According to PET-OMat-S (machine-learned potential), Nb₂Ru₆B (#225) has a lowest zone-centre optic mode frequency (negative when imaginary) of 121.1 cm^-1.

According to PET-OMat-S (machine-learned potential), Fe₂PdAl₂B₂ (#65) has a lowest zone-centre optic mode frequency (negative when imaginary) of 96.91 cm^-1.

According to GGA-PBEsol, Co₂NiAg (#139) has a lowest zone-centre optic mode frequency (negative when imaginary) of 147.4 cm^-1.

At the r²SCAN level, Ti₃MnPd₄ (#123) shows a lowest zone-centre optic mode frequency (negative when imaginary) of 66.51 cm^-1.

According to PET-OMAD-S (machine-learned potential), Rh₃Zn₂Sb (#164) has a lowest zone-centre optic mode frequency (negative when imaginary) of 111.1 cm^-1.

According to GGA-PBEsol, Na3GaI4 (I4/mmm) has a lowest zone-centre optic mode frequency (negative when imaginary) of 30.78 cm^-1.

At the GGA-PBEsol level, Ge₄S₂SeTe (#11) shows a lowest zone-centre optic mode frequency (negative when imaginary) of -72.23 cm^-1.

According to GGA-PBEsol, Sc3Te2S2 (C2/m) has a lowest zone-centre optic mode frequency (negative when imaginary) of 71.96 cm^-1.

At the WC level, Cs₂NaScH₆ (#225) shows a lowest zone-centre optic mode frequency (negative when imaginary) of 71.34 cm^-1.

At the PET-MAD-S 1.6 (machine-learned potential) level, Ti₂NbRh₃ (#123) shows a lowest zone-centre optic mode frequency (negative when imaginary) of 74.42 cm^-1.

According to r²SCAN, Zr₂Pd₂AlSb (#122) has a lowest zone-centre optic mode frequency (negative when imaginary) of 107.8 cm^-1.

According to GGA-PBEsol, CsCuAs (#12) has a lowest zone-centre optic mode frequency (negative when imaginary) of 33.52 cm^-1.

According to SevenNet-l3i5 (machine-learned potential), BaCaAg₂Zn₂ (#164) has a lowest zone-centre optic mode frequency (negative when imaginary) of 48.85 cm^-1.

At the SevenNet-0 (machine-learned potential) level, KTlS (#11) shows a lowest zone-centre optic mode frequency (negative when imaginary) of 33.59 cm^-1.

At the PET-MAD-S 1.6 (machine-learned potential) level, PtPdSi₂ (#11) shows a lowest zone-centre optic mode frequency (negative when imaginary) of 57.94 cm^-1.

At the PET-OMAD-S (machine-learned potential) level, CdSbP (#5) shows a lowest zone-centre optic mode frequency (negative when imaginary) of 46.36 cm^-1.

At the GGA-PBEsol level, Ra₂CaWO₆ (#225) shows a lowest zone-centre optic mode frequency (negative when imaginary) of 61.52 cm^-1, a direction-averaged optical dielectric constant of 4.597, a zero-frequency electronic refractive index (directional average) of 2.144 and a birefringence (ne − no) of 0.000.

At the GGA-PBEsol level, ScCoCuIn (F-43m) shows a lowest zone-centre optic mode frequency (negative when imaginary) of 121.7 cm^-1.

According to PET-OMAD-S (machine-learned potential), ZnInGa (#12) has a lowest zone-centre optic mode frequency (negative when imaginary) of 57.90 cm^-1.

According to PET-OMat-S (machine-learned potential), V₂Al₃ (#213) has a lowest zone-centre optic mode frequency (negative when imaginary) of 135.2 cm^-1.

At the GGA-PBEsol level, NiAuSn₂ (#59) shows a lowest zone-centre optic mode frequency (negative when imaginary) of 42.34 cm^-1.

At the GGA-PBEsol level, IrRh₄ (#166) shows a lowest zone-centre optic mode frequency (negative when imaginary) of 81.21 cm^-1.

According to GGA-PBEsol, V3Ni2 (I4/mmm) has a lowest zone-centre optic mode frequency (negative when imaginary) of 114.2 cm^-1.

According to GGA-PBEsol, CaAs₂ (#11) has a lowest zone-centre optic mode frequency (negative when imaginary) of 69.57 cm^-1.